Simulation summary

compound; symmetry; system; method; remark; work function [eV]; lab value
RuWO5; Pmma, orthorhombic; (100)-oriented surface, 5.8 Å thick film; mBEEF; -; 4.95; -
Y2OBr2; -; neutral O vacancy in a sheet, 20-atom cell; DFT-r2SCAN; doubtful; 4.32; -
TaSiP; -; (100)-oriented film, ~8 Å thick, indexed on the ordered crystal's axes, outermost Ta replaced by V; mBEEF; doubtful; 5.08; -
Ti3MoPt; Cmcm, orthorhombic; (110)-oriented surface, 8.5 Å thick film; TM; -; 3.99; -
V4GeSiN2; P-6m2; (11-20) surface, 5.9 Å film; DFT-HSE06; -; 4.24; -
FeZn2; Cmcm, orthorhombic; (001)-oriented surface, 4.2 Å thick film; DFT-r2SCAN; -; 4.52; -
NpRu2Si2; I4/mmm, tetragonal; (100)-oriented surface, 4.1 Å thick film; DFT-PBEsol; -; 4.55; -
TaNb2Mo5; I4/mmm; (100) surface, 11.2 Å film; r²SCAN+SOC; -; 4.51; -
AgTeSe4; P2/c, monoclinic; (110)-oriented surface, 7.9 Å thick film; DFT-PBEsol; -; 4.96; -
MnFeNi2; R3m; (11-20) surface, 7.3 Å film; DFT-HSE06; doubtful: the result may owe much to the strain of another method's geometry; 4.01; -
Hf6VAs2; P-62m, hexagonal; (10-10)-oriented surface, 12.7 Å thick film; DFT-PBEsol; -; 3.76; -
TiRuIrAl; -; (110)-oriented film, ≈11 Å thick, Al → Ga substitution at the outermost Al sites; HISS; doubtful: this k-mesh is coarse for a metal; 4.41; -
Co4NiAl5; P4/mmm, tetragonal; (110)-oriented surface, 4.0 Å thick film; HSEsol; -; 4.74; -
MoO2; Fm-3m; (110) surface, 8.7 Å film; DFT (LDA); doubtful; 4.19; MoO2 (P21/c): work function 5.9 eV (photoemission spectroscopy)
MnSbTe; P21/c, monoclinic; (001)-oriented surface, 5.9 Å thick film; PBEsol+SOC; -; 4.42; -
SrPdAl3; -; (100) film, about 13 Å thick, with Ga for the outermost Al; mBEEF; -; 3.88; -
Sc5IrZn4; P4/mmm, tetragonal; (110)-oriented surface, 9.3 Å thick film; DFT-HSE06; -; 3.84; -
Ti4Mo; I4/m; (110) surface, 10.1 Å film; HSEsol; -; 3.49; -
Ti2NiAu; P4mm, tetragonal; (110)-oriented surface, 6.7 Å thick film; DFT-r2SCAN; -; 4.37; -
RhPt4; R-3m, rhombohedral; (10-11)-oriented surface, 9.5 Å thick film; DFT (LDA); -; 5.66; -
LaY2Ni4Zn2; C2/m, monoclinic; (010)-oriented surface, 4.1 Å thick film; DFT-PBEsol; -; 2.72; -
CaScNi2Al4; Amm2; (010) surface, 6.0 Å film; DFT-PBEsol; -; 3.86; -
VMo; Pm-3m, cubic; (110)-oriented surface, 10.7 Å thick film; HISS+SOC; -; 4.73; -
Ba3Mg2; P4/mmm; (110) surface, 9.1 Å film; DFT-PBEsol; -; 2.55; -